DFT results

## V4Ru8Ga3Si (space group Pmmm), -1% uniaxial strain along [010]
DFT (r2SCAN) results
longest distance from Si to its first shell of neighbours: 2.563 Å
mean transverse strain: 0.302 %

## HfZrPt2Pd4 (space group P4/mmm), +1.6% biaxial strain in the (110) plane, other dimensions held
vdW-DF3-opt2 results
remark: doubtful: the average over energy may be far from the value at the Fermi level itself, and can even change the other way
density of states within about 0.2 eV of the Fermi level: 0.345 states/eV per atom